crystal & symmetry & method & result \\
\hline
BaK$_3$SbTe & Pmma, No. 51 & r2SCAN+rVV10 & proportion of the positive part of the thermal expansion coefficient α at 300 K cancelled by phonons with Grüneisen parameter γ < 0, from the r2SCAN functional 0.0 %; adiabatic temperature rise per unit pressure at 300 K from dispersion-corrected r2SCAN 25.9 K/GPa \\
Eu$_3$MgO$_8$Si$_2$ & C2/c, No. 15 & r²SCAN & proportion of the positive part of the thermal expansion coefficient α at 300 K cancelled by phonons with Grüneisen parameter γ < 0, from the r2SCAN functional 0.0 % \\
CaGeN$_2$ & I-42d, No. 122 & r²SCAN & proportion of the positive part of the thermal expansion coefficient α at 300 K cancelled by phonons with Grüneisen parameter γ < 0, from the r2SCAN functional 1 %; thermal expansion coefficient along the axis of lowest expansion at 300 K calculated with r2SCAN -1.7 10⁻⁶/K \\
AgKTe & P4/nmm, No. 129 & r2SCAN+rVV10 & proportion of the positive part of the thermal expansion coefficient α at 300 K cancelled by phonons with Grüneisen parameter γ < 0, from the r2SCAN functional 0.0 % \\